First-principles data

LDA predicts that As1 Ga4 In3 P6 in R3m (+3% equibiaxial strain in (0001)) has an electron effective mass of 0.06 m₀.